First-principles data

Task: estimate the r²SCAN result for Sc5GeTe5 (C2/m).
Answer: optical transmission window width above the lowest-energy plasmon 0.02 eV, spectral bandwidth of optical hyperbolicity 0.00 eV, chroma in the L*a*b* color space 1, lightness in CIE L*a*b* colour space 69, redness (a*) -1 and b* 0.0

Q: What does r²SCAN give for Sc3CaAsSe3 (Pm-3m)?
A: The optical transmission window width above the lowest-energy plasmon is 0.00 eV, the spectral bandwidth of optical hyperbolicity is 0.00 eV, the chroma in the L*a*b* color space is 12, the lightness in CIE L*a*b* colour space is 50.8, the redness (a*) is -5 and the b* is -11.

Task: estimate the r²SCAN result for Y4As3S (I4/mmm).
Answer: optical transmission window width above the lowest-energy plasmon 0.26 eV, spectral bandwidth of optical hyperbolicity 0.00 eV, chroma in the L*a*b* color space 4, lightness in CIE L*a*b* colour space 62, redness (a*) -2 and b* -3